DFT results

Q: What does r2SCAN meta-GGA give for La2Ni3Pd3Au in Cm?
A: The average distance from Pd to its 11 nearest neighbors is 2.901 Å and the average distance from Au to its 11 nearest neighbors is 2.908 Å.

Q: What does r2SCAN meta-GGA give for CaCuPd3Zn2 in Fmm2?
A: The average distance from Pd to its 11 nearest neighbors is 2.801 Å.

Task: estimate the r2SCAN meta-GGA result for MgAgPdAl2 in P-1.
Answer: average distance from Pd to its 11 nearest neighbors 2.827 Å